Computed values

Calculations on orthorhombic YbPt$_2$Si (Pnma) with r²SCAN yield a field gradient Vzz (Pt) of -18.2 ×10²¹ V/m², a field gradient's asymmetry (Pt) of 0.81 and a field gradient's asymmetry (Si) of 0.07.
With r²SCAN, we obtain for cubic Fr$_2$YbAgF$_6$ (Fm-3m) a field gradient Vzz (Fr) of 1.01 ×10²¹ V/m², a field gradient's asymmetry (Fr) of 0.95, a field gradient Vzz (Ag) of -0.20 ×10²¹ V/m², a field gradient's asymmetry (Ag) of 0.59, a field gradient Vzz (F) of 3.77 ×10²¹ V/m² and a field gradient's asymmetry (F) of 0.05.
With r²SCAN, we obtain for orthorhombic Sr$_6$MgPd (Amm2) a field gradient Vzz (Mg) of 1.53 ×10²¹ V/m², a field gradient's asymmetry (Mg) of 0.52, a quadrupole coupling size (Mg) of 7.36 MHz, a highest NQR line (Mg) of 2.11 MHz, a field gradient Vzz (Pd) of 4.81 ×10²¹ V/m² and a field gradient's asymmetry (Pd) of 0.06.
With r²SCAN, we obtain for tetragonal Y$_5$Ni$_2$Pt (I4/mcm) a field gradient Vzz (Pt) of -13.8 ×10²¹ V/m² and a field gradient's asymmetry (Pt) of 0.00.
With r²SCAN, we obtain for tetragonal MoCr$_2$Pt$_9$ (P4/mmm) a field gradient Vzz (Mo) of -0.33 ×10²¹ V/m², a quadrupole coupling size (Mo) of 0.174 MHz and a highest NQR line (Mo) of 0.052 MHz.
Calculations on monoclinic Ca$_8$In$_2$Ge (C2/m) with r²SCAN yield a field gradient Vzz (In) of -8.53 ×10²¹ V/m², a field gradient's asymmetry (In) of 0.67, a quadrupole coupling size (In) of 159 MHz, a highest NQR line (In) of 25.5 MHz, a field gradient Vzz (Ge) of -4.54 ×10²¹ V/m² and a field gradient's asymmetry (Ge) of 0.17.
Calculations on orthorhombic Cs$_3$HgBr$_6$ (Cmc2$_1$) with r²SCAN+rVV10 yield a field gradient Vzz (Hg) of -29.2 ×10²¹ V/m², a field gradient's asymmetry (Hg) of 0.76, a quadrupole coupling size (Hg) of 273 MHz and a highest NQR line (Hg) of 149 MHz.
Calculations on ZnIrNbO6 (P42nm) with r²SCAN yield a field gradient Vzz (Ir) of 21.2 ×10²¹ V/m² and a field gradient's asymmetry (Ir) of 0.14.
Calculations on orthorhombic Y$_2$PdAu (Amm2) with r²SCAN yield a field gradient Vzz (Au) of -18.9 ×10²¹ V/m² and a field gradient's asymmetry (Au) of 0.59.
With r²SCAN, we obtain for orthorhombic ScIrGa$_4$ (Cmcm) a field gradient Vzz (Ir) of 14.1 ×10²¹ V/m² and a field gradient's asymmetry (Ir) of 0.38.
With r²SCAN, we obtain for tetragonal TaNbPtAu (P4mm) a field gradient Vzz (Pt) of -17.2 ×10²¹ V/m², a field gradient's asymmetry (Pt) of 0.00, a field gradient Vzz (Au) of -6.64 ×10²¹ V/m² and a field gradient's asymmetry (Au) of 0.00.
Calculations on trigonal Rb$_3$Hg$_2$F$_9$ (P-3m1) with r²SCAN yield a field gradient Vzz (Hg) of 6.78 ×10²¹ V/m², a field gradient's asymmetry (Hg) of 0.39, a quadrupole coupling size (Hg) of 63.4 MHz and a highest NQR line (Hg) of 32.5 MHz.
Calculations on orthorhombic Ni$_5$Pt (Amm2) with r²SCAN yield a field gradient Vzz (Pt) of -10.6 ×10²¹ V/m² and a field gradient's asymmetry (Pt) of 0.21.
With r²SCAN, we obtain for hexagonal Zr$_3$Pd$_2$PtZn$_3$ (P-62m) a field gradient Vzz (Pt) of 13.2 ×10²¹ V/m² and a field gradient's asymmetry (Pt) of 0.00.
With r²SCAN, we obtain for tetragonal Ta$_2$RhPt (P4/mmm) a field gradient Vzz (Pt) of -9.15 ×10²¹ V/m² and a field gradient's asymmetry (Pt) of 0.00.
With r²SCAN, we obtain for cubic MgPt$_{12}$B$_4$ (Im-3) a field gradient Vzz (Pt) of -6.49 ×10²¹ V/m², a field gradient's asymmetry (Pt) of 0.64 and a quadrupole coupling size (B) of 0.065 MHz.